1. SiS [Cmc21]: HSE06+D3 calculated band gap 0.86 eV
2. ordered Hf<sub>0.5</sub>Zr<sub>1.5</sub>N [P-3m1], point defect V<sub>Hf</sub><sup>×</sup>, supercell size: 36 atoms: PBEsol density of states within about 0.4 eV of the Fermi level 0.749 states/eV per atom
3. Pd<sub>3</sub>Se<sub>4</sub> [C2/m]: r²SCAN density of states within about 0.4 eV of the Fermi level 0.482 states/eV per atom, shear modulus (Hill average) 23.92 GPa, Young's modulus (Hill average) 65.22 GPa, Poisson's ratio (Hill average) 0.363, longitudinal speed of sound in a polycrystal 3.822 km/s, transverse speed of sound in a polycrystal 1.770 km/s
4. Pd<sub>7</sub>Au<sub>6</sub>Sn<sub>3</sub> [P4/mmm], point defect Sn<sub>Au</sub><sup>×</sup> (site 3 of 3), supercell size: 32 atoms: r2SCAN+SOC density of states within about 0.4 eV of the Fermi level 0.338 states/eV per atom
5. ScHf<sub>2</sub>Zr<sub>4</sub> (0001) surface [R-3m], 17.9 Å thick film: PBEsol density of states within about 0.2 eV of the Fermi level 1.195 states/eV per atom
6. SnO [Pca2<sub>1</sub>], ultrathin sheet, layer count 2: r2SCAN+rVV10 cleavage energy 0.39 J/m²
7. MgScNi (101) surface [P4/mmm], 9.1 Å thick film: PET-OMat-S (machine-learned potential) surface energy 1.29 J/m²
8. In6Al4P7NAs2 [Pm]: PBEsol (remark: doubtful: the cell and its end members may not have kept one structure) energy of mixing from In3Al2N4As and In3Al2P4As in the R3m structure 60.95 meV/atom
9. Pd<sub>4</sub>Ge (100) surface [Cmmm], 4.0 Å thick film: PBEsol work function 4.95 eV
10. tetragonal YC<sub>2</sub> [I4/mmm], point defect Hf<sub>Y</sub>, on 1 of 8 sublattice sites: r²SCAN lattice constant a 3.632 Å, lattice constant c 6.137 Å, mean distance from the doped site to its 10 nearest neighbours 2.512 Å, change in volume per atom -3.118 %
11. Ta<sub>4</sub>WTiC<sub>6</sub> [P3m1], point defect Hf<sub>Ta</sub> (site 2 of 4), on 1 of 16 sublattice sites: HISS density of states within about 0.4 eV of the Fermi level 0.232 states/eV per atom
12. MnAuCuAl (110) surface [F-43m], 6.5 Å thick film: PBEsol net magnetic moment 0.99 μB per atom
13. NiSi<sub>2</sub> [Fm-3m], point defect Re<sub>Si</sub>, on 1 of 32 sublattice sites: HSE06 (remark: doubtful: it includes the strain energy of another functional's geometry) substitution energy 0.84 eV
14. K2TiBr4I2 [C2/m]: HSE06 formation energy -1.53 eV per atom
15. AuAg [Pmma], (001) surface, 10.0 Å film: AM05 (remark: doubtful) work function 4.93 eV
16. Ag<sub>6</sub>SnSb [P4/mmm]: HSE06 density of states within about 0.4 eV of the Fermi level 0.239 states/eV per atom
17. ordered HfS<sub>0.5</sub>Se<sub>1.5</sub> [P2/m], ultrathin sheet, layer count 2: MS-PBEl electron affinity 4.98 eV
18. BaPb<sub>3</sub> [R-3m]: rev-vdW-DF2 density of states within about 0.4 eV of the Fermi level 0.525 states/eV per atom
19. CuO [P4<sub>2</sub>/mmc], point defect Ag<sub>Cu</sub>, on 1 of 16 sublattice sites: r2SCAN+SOC density of states within about 0.4 eV of the Fermi level 0.538 states/eV per atom
20. Ba<sub>3</sub>Al<sub>2</sub>GeSi, slab model of the (100) surface, thickness ≈ 11 Å, indices referred to the ordered cell, Zn substituted for the outermost Al: PBEsol work function 2.73 eV
21. CaPt<sub>4</sub>Ge<sub>2</sub> [P4<sub>2</sub>/mnm], point defect Pt<sub>Ge</sub><sup>×</sup>, relative to the pure elements, supercell of 28 atoms: MACE-MPA-0 (machine-learned potential) formation energy 1.32 eV
22. MgSnSi<sub>2</sub>O<sub>6</sub>, ultrathin sheet: SCAN+rVV10 calculated widest gap near the Fermi level 4.186 eV, calculated gap between filled and empty levels 4.186 eV
23. CaSc2O4 [Cmcm]: PBEsol (remark: doubtful) hole mass (harmonic mean over directions) 1.262 m_e
24. Au<sub>5</sub>Ag<sub>6</sub>Ga (001) surface [Immm], 11.9 Å thick film: PBEsol work function 4.75 eV